DFT results

Task: estimate the r²SCAN result for Ho3 O7 Re1 (C222$_1$, no. 20).
Answer: electric field gradient V$_{zz}$ at Re -15.1 ×10²¹ V/m², EFG asymmetry (Re) 0.91, absolute value of the nuclear quadrupole coupling constant of rhenium 707 MHz and highest nuclear quadrupole resonance frequency of rhenium 190 MHz

Task: estimate the r²SCAN result for As4 Ca2 Co3 (P$\bar{4}$m2, no. 115).
Answer: electric field gradient V$_{zz}$ at Ca -0.82 ×10²¹ V/m², EFG asymmetry (Ca) 0.74, absolute value of the nuclear quadrupole coupling constant of calcium 0.807 MHz and highest nuclear quadrupole resonance frequency of calcium 0.163 MHz

Q: What does r²SCAN give for Ru4 Si3 Zn1 (P4/mmm, no. 123)?
A: The electric field gradient V$_{zz}$ at Ru is -1.50 ×10²¹ V/m², the EFG asymmetry (Ru) is 0.39, the absolute value of the nuclear quadrupole coupling constant of ruthenium is 16.7 MHz, the highest nuclear quadrupole resonance frequency of ruthenium is 4.88 MHz, the electric field gradient V$_{zz}$ at Zn is -0.37 ×10²¹ V/m² and the EFG asymmetry (Zn) is 0.00.

Q: What does r²SCAN give for Au1 Ni6 Sc12 (Im$\bar{3}$, no. 204)?
A: The electric field gradient V$_{zz}$ at Sc is 1.50 ×10²¹ V/m², the EFG asymmetry (Sc) is 0.47, the absolute value of the nuclear quadrupole coupling constant of scandium is 7.96 MHz, the highest nuclear quadrupole resonance frequency of scandium is 1.67 MHz, the electric field gradient V$_{zz}$ at Ni is -6.48 ×10²¹ V/m² and the EFG asymmetry (Ni) is 0.82.

Q: What does r²SCAN+U give for As1 Mn1 O6 Rh1 (P$\bar{3}$1c, no. 163)?
A: The electric field gradient V$_{zz}$ at Mn is 0.03 ×10²¹ V/m², the electric field gradient V$_{zz}$ at As is 1.99 ×10²¹ V/m², the EFG asymmetry (As) is 0.00, the absolute value of the nuclear quadrupole coupling constant of arsenic is 15.0 MHz, the highest nuclear quadrupole resonance frequency of arsenic is 7.48 MHz and the electric field gradient V$_{zz}$ at O is -11.1 ×10²¹ V/m².

Task: estimate the r²SCAN result for Co5 Fe6 W1 Y1 (Imm2, no. 44).
Answer: electric field gradient V$_{zz}$ at Y -1.81 ×10²¹ V/m², EFG asymmetry (Y) 0.17, electric field gradient V$_{zz}$ at W -14.1 ×10²¹ V/m² and EFG asymmetry (W) 0.18

Task: estimate the r²SCAN+rVV10 result for Pu2 S4 Sr1 (Cmcm, no. 63).
Answer: electric field gradient V$_{zz}$ at Sr 5.60 ×10²¹ V/m², EFG asymmetry (Sr) 0.34, absolute value of the nuclear quadrupole coupling constant of strontium 41.3 MHz and highest nuclear quadrupole resonance frequency of strontium 6.81 MHz

Task: estimate the r²SCAN+rVV10 result for CaMg(HAsO4)2·2H2O (P-1).
Answer: electric field gradient V$_{zz}$ at Ca 2.59 ×10²¹ V/m², EFG asymmetry (Ca) 0.86, absolute value of the nuclear quadrupole coupling constant of calcium 2.56 MHz, highest nuclear quadrupole resonance frequency of calcium 0.505 MHz, electric field gradient V$_{zz}$ at Mg 1.01 ×10²¹ V/m² and EFG asymmetry (Mg) 0.44

Q: What does r²SCAN give for Hg2 O7 P1 V1 (Cm, no. 8)?
A: The electric field gradient V$_{zz}$ at V is 4.20 ×10²¹ V/m², the EFG asymmetry (V) is 0.28, the absolute value of the nuclear quadrupole coupling constant of vanadium is 5.28 MHz, the highest nuclear quadrupole resonance frequency of vanadium is 1.12 MHz, the electric field gradient V$_{zz}$ at P is 3.92 ×10²¹ V/m² and the EFG asymmetry (P) is 0.09.

Task: estimate the r²SCAN result for Ag1 Cu2 Se4 Si1 (I$\bar{4}$2m, no. 121).
Answer: electric field gradient V$_{zz}$ at Ag 4.94 ×10²¹ V/m², EFG asymmetry (Ag) 0.00, electric field gradient V$_{zz}$ at Cu -0.36 ×10²¹ V/m², EFG asymmetry (Cu) 0.00, absolute value of the nuclear quadrupole coupling constant of copper 1.91 MHz and highest nuclear quadrupole resonance frequency of copper 0.953 MHz

Task: estimate the r²SCAN result for Ag1 N7 P4 (Pmn2$_1$, no. 31).
Answer: electric field gradient V$_{zz}$ at Ag -3.31 ×10²¹ V/m² and EFG asymmetry (Ag) 0.52

Task: estimate the r²SCAN+U result for RbNiCr2O8 (P-3).
Answer: electric field gradient V$_{zz}$ at Rb 1.87 ×10²¹ V/m², EFG asymmetry (Rb) 0.10, absolute value of the nuclear quadrupole coupling constant of rubidium 6.05 MHz, highest nuclear quadrupole resonance frequency of rubidium 3.03 MHz, electric field gradient V$_{zz}$ at Ni -4.82 ×10²¹ V/m² and EFG asymmetry (Ni) 0.06